Computed values

[r²SCAN with HSE06 band edges] TiGeO4 (P21/c), Al_{Ti} defect, in the growth limit that most favours this defect: formation energy with the Fermi level at midgap = 0.18 eV
[r²SCAN with HSE06 band edges] MgTa2O6 (Pbcn), Ta on Mg's site (remark: further charges may be stable): number of unpaired electrons (q = -2) = 1
[r²SCAN + SOC] MnScInF6 (manganese scandium indium fluoride) (P312): magnetocrystalline anisotropy constant = -0.0025 MJ/m³, anisotropy energy E_ani = -0.0025 meV per magnetic atom
[r²SCAN + SOC] CuMnIn2Se4 (I-42m): magnetocrystalline anisotropy constant = -0.0021 MJ/m³, anisotropy energy E_ani = -0.0027 meV per magnetic atom
[r²SCAN with HSE06 band edges] AgMoO2(PO4) (P21/c), O_{i} defect, in the growth limit that most favours this defect: ΔEf(q = +2) with the Fermi energy at the VBM = 0.32 eV, ΔEf(q = +1) with the Fermi energy at the VBM = 0.96 eV
[HSE06 + SOC] Ba5Nb2O10 (Cmc21), electrons: absolute Seebeck coefficient S(T = 600 K) at doping level N = 1e+18 cm⁻³ = -599 μV/K, absolute Seebeck coefficient S(T = 600 K) at doping level N = 1e+19 cm⁻³ = -402 μV/K, absolute Seebeck coefficient S(T = 600 K) at doping level N = 1e+20 cm⁻³ = -215 μV/K, absolute Seebeck coefficient S(T = 600 K) at doping level N = 1e+21 cm⁻³ = -73 μV/K
[r²SCAN+rVV10] P-43m Cu3TaSe4(110) on F-43m InP(110): separation work = 0.68 J/m², interface dipole = 1.63 eV
[r²SCAN + SOC] Nb-Fe-Rh compound Nb3Fe8Rh (P3m1): magnetocrystalline anisotropy constant = -0.79 MJ/m³, anisotropy energy E_ani = -0.098 meV per magnetic atom
[r²SCAN + SOC] Na2FeInO4 (P2/m): anisotropy energy E_ani = 0.098 meV per magnetic atom
[HSE06 + SOC] Rb2C2O4 (rubidium oxalate) (Pbam), holes (remark: The holes are so heavy that they may hop rather than move in bands, which the calculation assumes): absolute Seebeck coefficient S(T = 300 K) at doping level N = 1e+18 cm⁻³ = 760 μV/K, absolute Seebeck coefficient S(T = 300 K) at doping level N = 1e+19 cm⁻³ = 562 μV/K, absolute Seebeck coefficient S(T = 300 K) at doping level N = 1e+20 cm⁻³ = 364 μV/K, absolute Seebeck coefficient S(T = 300 K) at doping level N = 1e+21 cm⁻³ = 172 μV/K
[r²SCAN with HSE06 band edges] Hf3O3N2 (Cm), Nb_{Hf} defect, 2a (0.73, 0, 0.88) (remark: further charges may be stable): (0/+) level relative to the valence band maximum = 3.34 eV, (0/+) level's depth below the conduction band minimum = 1.20 eV, (-/0) level relative to the valence band maximum = 3.54 eV, (-/0) level's depth below the conduction band minimum = 1.01 eV, (3-/-) level relative to the valence band maximum = 4.08 eV, (3-/-) level's depth below the conduction band minimum = 0.47 eV
[r²SCAN] La2Rh2Au (P4/mbm): main component Vzz of the EFG tensor at Au = 33.8 ×10²¹ V/m², Au quadrupolar asymmetry parameter ηQ = 0.00, magnitude of e²qQ/h at the Au site = 447 MHz, frequency of the uppermost Au NQR line = 224 MHz
[r²SCAN] Cu2CdGeSeS3 (Cm): hole effective mass including the polaron correction = 1.0 m0
[r²SCAN+U] Sr2Co(BO3)2 (C2/m), T = 300 K: wavenumber below which modes carry 50% of the heat in a polycrystal with 100 nm grains = 80 cm-1, wavenumber below which modes carry 90% of the heat in a polycrystal with 100 nm grains = 245 cm-1
[r²SCAN] CaCu5-type LaCo5 (P6/mmm): main component Vzz of the EFG tensor at La = 12.8 ×10²¹ V/m², La quadrupolar asymmetry parameter ηQ = 0.14, magnitude of e²qQ/h at the La site = 63.6 MHz, frequency of the uppermost La NQR line = 13.6 MHz
[r²SCAN with HSE06 band edges] rutile ZnF2 (P42/mnm), interstitial H, in the growth that favours it most: formation energy with the Fermi level at midgap = 0.53 eV
[r²SCAN] Ti-Co-Zn compound TiCo2Zn (Fm-3m) (remark: The state that began with all its spins parallel has lost its moments, and lies 40 meV per spin above this order in r2SCAN, which is far less than parallel spins do in the model. So its spins don't follow the model, and none of these values can be relied on): Curie–Weiss θ = -204 K, width of the magnon spectrum = 389 meV, maximum spin-wave velocity = 91 km/s
[r²SCAN] CaGa2As2O7 (R32): root-mean-square displacement of Ca along one axis at 298 K = 0.098 Å, root-mean-square displacement of Ga along one axis at 298 K = 0.093 Å, root-mean-square displacement of As along one axis at 298 K = 0.093 Å, root-mean-square displacement of O along one axis at 298 K = 0.130 Å
[r²SCAN] CsAu (cesium auride) (Cmcm): main component Vzz of the EFG tensor at Au = 18.8 ×10²¹ V/m², Au quadrupolar asymmetry parameter ηQ = 0.65
[r²SCAN + SOC] YSc2Fe9 (R-3m): magnetocrystalline anisotropy constant = -0.48 MJ/m³, anisotropy energy E_ani = -0.058 meV per magnetic atom
[r²SCAN+rVV10] K3SnIrCl8 (Pmn21): main component Vzz of the EFG tensor at Ir = -1.51 ×10²¹ V/m², Ir quadrupolar asymmetry parameter ηQ = 0.67, magnitude of e²qQ/h at the Ir site = 29.8 MHz, frequency of the uppermost Ir NQR line = 16.0 MHz
[r²SCAN + SOC] Au2HfTe3 (gold hafnium telluride) (C2/m) (remark: The undoped crystal's own electrons and holes change the coefficient by 10 μV/K or more up to 10¹⁹ per cm³ at 600 K and up to 10²⁰ at 900 K, and the second set's often at heavier doping and lower temperature too. Those values, of which some even have their sign reversed, hang on the gap, and on giving electrons and holes the same relaxation time. r2SCAN usually makes a gap too narrow. HSE06 gives these bands a gap of 0.71 eV): intrinsic thermopower at 900 K with a scattering rate proportional to the density of states = 9 μV/K
[r²SCAN + SOC] Sc2FePd9 (P4/mmm): orbital moment per Fe atom (M ∥ c) = 0.060 Bohr magnetons, orbital contribution to the Fe magnetic moment with spins oriented along the a axis = 0.058 Bohr magnetons
[r²SCAN] Sc3AuZn2 (P4/mmm), 197Au Mössbauer spectrum: Mössbauer quadrupole splitting of gold = -1.03 mm/s, main component Vzz of the EFG tensor at Au = -9.74 ×10²¹ V/m², Au quadrupolar asymmetry parameter ηQ = 0.00
[r²SCAN] CsHgRhF6 (cesium mercury rhodium fluoride) (P312): magnitude of e²qQ/h at the Hg site = 152 MHz, frequency of the uppermost Hg NQR line = 76.2 MHz
[r²SCAN] SrIrN (strontium iridium nitride) (P42/mmc): magnitude of e²qQ/h at the Ir site = 1101 MHz, frequency of the uppermost Ir NQR line = 551 MHz
[HSE06 + SOC] HP-potassium triborate (C2/c), n-type conduction: absolute Seebeck coefficient S(T = 600 K) at doping level N = 1e+21 cm⁻³ = -39 μV/K
[r²SCAN] Pd-Cu-Au compound PdCu2Au (I4/mmm), Au-197 Mossbauer data: Mössbauer quadrupole splitting of gold = 1.01 mm/s, main component Vzz of the EFG tensor at Au = 9.55 ×10²¹ V/m², Au quadrupolar asymmetry parameter ηQ = 0.00
[r²SCAN shifted to the HSE06 gap] Cs2Cu2F7 (C2/m): 589 nm refractive index = 1.17
[r²SCAN+rVV10] PO2F (phosphenic fluoride) (P212121): vibrational free energy F_vib at T = 600 K = -9 meV/atom
[r²SCAN] FeCoSi (iron cobalt silicide) (P-3m1): mean atomic volume = 10.7 Å³/atom
[r²SCAN] Sr-Pt-Al compound SrPt2Al2 (I4/mmm): main component Vzz of the EFG tensor at Pt = -13.2 ×10²¹ V/m², Pt quadrupolar asymmetry parameter ηQ = 0.00